Computed values

With r2SCAN with HSE06 band edges, we obtain for a C_O center in Sr3GeO5 [P4/ncc] (site 16g at 0.08 0.66 0.4) a 300 K emission peak width (FWHM) for capture of a CBM electron by the +4 charge state of 0.82 eV. With r2SCAN with HSE06 band edges, we obtain for a H_i center in CaB2C2 [I4/mcm] a (+/0) thermodynamic transition level above the valence band edge of 0.97 eV and a (+/0) thermodynamic transition level below the conduction band edge of 0.03 eV.